{"formula": "SiOCH, modeled as methylated amorphous SiO₂ with 2.8 Si-CH₃ and 1.4 OH per nm²", "case": "reaction EtOH → OEt* + H* (by O-H scission, opening one of the surface's Si-O bonds; EtOH = ethanol), 1.45 nm² surface unit cell", "xc": "r²SCAN+rVV10", "remark": "one patch of a glass that a learned potential made; the slab may have a lower form", "H–O separation at the saddle point for the bond that forms [Å]": 1.21, "O–Si separation at the saddle point for the bond that forms [Å]": 1.75, "dTS(O–H) of the bond cleaved in the reaction [Å]": 1.20, "dTS(O–Si) of the bond cleaved in the reaction [Å]": 1.87, "lower bound on the imaginary frequency of the transition state [cm^-1]": 1053}